Calculations on Rb2LiAlCl6 [Fm-3m] with r2SCAN+rVV10 yield an effective mass of electrons of 0.57 m0.

Calculations on C₁₅H₁₅F₂N₃O₄S [P1̄] with r2SCAN+rVV10 yield an effective mass of electrons of 11.00 m0.

Calculations on Br₅Cs₂FU [Cm] with r2SCAN+U yield an effective mass of electrons of 17.00 m0.

Calculations on CaMgSe2 [P4/mmm] with r2SCAN meta-GGA yield an effective mass of electrons of 0.31 m0.

Calculations on Cl₈HfLi₂Sr [P1̄] with r2SCAN+rVV10 yield an effective mass of electrons of 2.40 m0.

Calculations on O₉Ta₃Y [P1] with r2SCAN meta-GGA yield an effective mass of electrons of 0.78 m0.

With r2SCAN meta-GGA, we obtain for BaSrCaWO6 [Cm] an effective mass of electrons of 1.10 m0.

With r2SCAN meta-GGA, we obtain for EuKO₄P [Pnma] an effective mass of electrons of 0.49 m0.

Calculations on Hf₂N₂O [I4/mmm] with r2SCAN meta-GGA yield an effective mass of electrons of 0.37 m0.

With r2SCAN meta-GGA, we obtain for Ag₃F₈V [C222] an effective mass of electrons of 4.80 m0.

With r2SCAN meta-GGA, we obtain for Cs₂MnFe(CN)₆ (cesium manganese ferrocyanide) [Fm3̄m] an effective mass of electrons of 5.10 m0.

Calculations on C9H7N3 [P-1] with r2SCAN+rVV10 yield an effective mass of electrons of 2.10 m0.

Calculations on YBiV2O8 [I-4m2] with r2SCAN meta-GGA yield an effective mass of electrons of 1.70 m0.

With r2SCAN+U, we obtain for TlUBr4 [C2/c] an effective mass of electrons of 0.24 m0.

Calculations on O₆RhSr₂Te [C2/m] with r2SCAN meta-GGA yield an effective mass of electrons of 20.00 m0.

With r2SCAN meta-GGA, we obtain for CaHg(CO3)2 [R-3] an effective mass of electrons of 0.96 m0.

With r2SCAN meta-GGA, we obtain for O₄PbTl₂ [Fd3̄m] an effective mass of electrons of 1.90 m0.

With r2SCAN+rVV10, we obtain for CsI₂K₂ORb [I4mm] an effective mass of electrons of 0.37 m0.

With r2SCAN+U, we obtain for IrNi₂O₆Zn [R3] an effective mass of electrons of 1.20 m0.

With r2SCAN+U, we obtain for MgNiGe2O6 [P21/c] an effective mass of electrons of 0.38 m0.

Calculations on trigonal chromium sesquisulfide with r2SCAN meta-GGA yield an effective mass of electrons of 0.80 m0.

Calculations on Cl₃Gd₅O₁₀Se₂ [C2/m] with r2SCAN meta-GGA yield an effective mass of electrons of 8.20 m0.

With HSE06 hybrid DFT, we obtain for CuS₄ScZr [Imma] an effective mass of electrons of 0.31 m0.

Calculations on Tl2BaThS4 [P2/m] with r2SCAN+rVV10 yield an effective mass of electrons of 1.10 m0.